Calculations on ordered In0.5Al0.5P0.25As0.75 (Cm, #8) (uniaxially strained by -2.4% along [010], zero transverse strain) with PBEsol yield a calculated smallest direct gap of 0.813 eV.